Computed values

HfN (P63/mmc), neutral Hf vacancy, 36-atom cell, N-rich
functional: PET-MAD-S 1.6 (machine-learned potential)
defect formation energy: -0.44 eV